ZrSnSe4 in Cmc21, sheet, 1 layer by r2SCAN+D3(BJ) -> average distance from each atom to its closest neighbor 2.557 Å, vertical height h between the lowest and highest atoms 7.124 Å, a-axis length 3.804 Å, cell length b 10.86 Å
Zr2Ni2Ag(1 0 0) in P4/mbm, film 10.5 angstroms in thickness by r2SCAN -> average distance from each atom to its closest neighbor 2.576 Å, geometric slab thickness excluding atomic radii 9.126 Å, shortest nearest-neighbor distance 2.481 Å
CoPd, (10-10) film, approx. thickness: 9 Å, orientation: {211} (parent cubic basis), substitution: Cu for outermost Pd by PBEsol -> average distance from each atom to its closest neighbor 2.460 Å, vertical height h between the lowest and highest atoms 8.210 Å, nearest-neighbour distance from a substitution site to the rest of the slab 2.511 Å
Mg3PdZn(1 1 0) in C2/m, film 8.7 angstroms in thickness by r2SCAN -> average distance from each atom to its closest neighbor 2.672 Å, geometric slab thickness excluding atomic radii 7.251 Å, shortest nearest-neighbor distance 2.614 Å
Pd7Cu4In in P-1, (001) surface, 6.6 Å film by r2SCAN -> average distance from each atom to its closest neighbor 2.643 Å, geometric slab thickness excluding atomic radii 4.581 Å, shortest nearest-neighbor distance 2.626 Å
Zr2TaSi2(1 0 0) in P4/mbm, film 13.7 angstroms in thickness by r2SCAN -> average distance from each atom to its closest neighbor 2.592 Å, geometric slab thickness excluding atomic radii 12.44 Å, shortest nearest-neighbor distance 2.437 Å
Ni5Ge(0 1 0) in Cmmm, film 10.4 angstroms in thickness by r2SCAN -> average distance from each atom to its closest neighbor 2.435 Å, geometric slab thickness excluding atomic radii 8.556 Å, shortest nearest-neighbor distance 2.408 Å
CuBiO3, (001) film, around 13 Å in thickness, indices relative to the ordered structure's axes, outermost Bi exchanged for Sb by PBEsol -> average distance from each atom to its closest neighbor 1.887 Å, vertical height h between the lowest and highest atoms 11.05 Å, nearest-neighbour distance from a substitution site to the rest of the slab 2.018 Å
V2Au in C2/m, (001) surface, 5.9 Å film by r2SCAN -> average distance from each atom to its closest neighbor 2.505 Å, geometric slab thickness excluding atomic radii 4.810 Å, shortest nearest-neighbor distance 2.423 Å
Sc2TeS(11-20) in P63/mmc, film 5.7 angstroms in thickness by r2SCAN -> average distance from each atom to its closest neighbor 2.563 Å, geometric slab thickness excluding atomic radii 4.591 Å, shortest nearest-neighbor distance 2.429 Å
NbMoO4 in I-4m2, (100) surface, 7.9 Å film by r2SCAN -> average distance from each atom to its closest neighbor 1.919 Å, geometric slab thickness excluding atomic radii 7.128 Å, shortest nearest-neighbor distance 1.833 Å
CaRuCoSi2(1 0 0) in I-4m2, film 12.0 angstroms in thickness by r2SCAN -> average distance from each atom to its closest neighbor 2.444 Å, geometric slab thickness excluding atomic radii 10.21 Å, shortest nearest-neighbor distance 2.241 Å